Simulation summary

| formula | symmetry | case | method | remark | result |
|---|---|---|---|---|---|
| tetragonal BaPd2PAs | I4/mmm | - | GGA-PBEsol | - | electronic DOS in a window of about ±0.4 eV centered on the Fermi energy 0.434 states/eV per atom |
| trigonal Mg3Pd4Al2 intermetallic | P-3m1 | neutral Mg monovacancy (VMg) (8-fold site), 36-atom cell | HSE | - | electronic DOS in a window of about ±0.4 eV centered on the Fermi energy 0.337 states/eV per atom |
| monoclinic HfZr3Se4Te4 | Cm | Te-site Sb (SbTe) (site 4 of 4), 6.25% Sb | rVV10 | - | electronic DOS in a window of about ±0.4 eV centered on the Fermi energy 0.282 states/eV per atom |
| hexagonal titanium molybdenum sulfide (TiMoS4) | P-6m2 | Ti-site Nb (NbTi), 11.1% Nb | DFT-LDA | - | electronic DOS in a window of about ±0.4 eV centered on the Fermi energy 0.310 states/eV per atom |
| Co6Ni3Cu | Amm2 | - | HSE | - | electronic DOS in a window of about ±0.4 eV centered on the Fermi energy 0.261 states/eV per atom; spin polarization near the Fermi level -20.53 %; largest local spin magnetic moment μ_spin 2.154 μB |
| trigonal HfPtSe2Te2 | P-3m1 | Te-site Bi (BiTe), 1 in 8 | rVV10 | - | electronic DOS in a window of about ±0.4 eV centered on the Fermi energy 0.283 states/eV per atom |
| A15 Mo3Pt | Pm-3n | Cu substituting for Pt, 1 in 8 | r2SCAN+SOC | - | electronic DOS in a window of about ±0.4 eV centered on the Fermi energy 0.915 states/eV per atom |
| rhombohedral TiCuAl2 intermetallic | R-3m | - | SG4 | - | electronic DOS in a window of about ±0.4 eV centered on the Fermi energy 0.752 states/eV per atom |
| SnPt4Se10 | P-3m1 | Pb substituting for Sn, 1 in 4 | HSE06+D3(BJ) | doubtful: the average over energy may be far from the value at the Fermi level itself, and can even change the other way | electronic DOS in a window of about ±0.4 eV centered on the Fermi energy 0.098 states/eV per atom |
| Pd2Sn | Pnma | - | r²SCAN | - | electronic DOS in a window of about ±0.4 eV centered on the Fermi energy 0.326 states/eV per atom |
| monoclinic cobalt nickel silicide (CoNi4Si10) | C2/m | Si-site Ge (GeSi) (site 1 of 5), 1 in 30 | DFT-LDA | - | electronic DOS in a window of about ±0.4 eV centered on the Fermi energy 0.240 states/eV per atom |
| monoclinic hafnium niobium chromium nitride (HfNbCrN3) | C2/m | - | MS1 | not the ground state | electronic DOS in a window of about ±0.4 eV centered on the Fermi energy 0.375 states/eV per atom; spin polarization near the Fermi level 13.45 %; largest local spin magnetic moment μ_spin 2.698 μB |
| orthorhombic Nb2W2Ge3Si5 | Pmm2 | Ge-site Bi (BiGe) (site 2 of 3), 1 in 6 | GAM | - | electronic DOS in a window of about ±0.4 eV centered on the Fermi energy 0.270 states/eV per atom |
| orthorhombic PrNi2In intermetallic | Pmma | - | HSE | - | electronic DOS in a window of about ±0.4 eV centered on the Fermi energy 0.414 states/eV per atom; spin polarization near the Fermi level 8.99 %; largest local spin magnetic moment μ_spin 1.985 μB |
| Mg3Y3CuZnAl | P-6 | - | r2SCAN+SOC | - | electronic DOS in a window of about ±0.4 eV centered on the Fermi energy 0.698 states/eV per atom |
| A15 Nb3Al | Pm-3n | Nb-site Co (CoNb), 1 in 24 | GGA-PBEsol | - | electronic DOS in a window of about ±0.4 eV centered on the Fermi energy 1.141 states/eV per atom |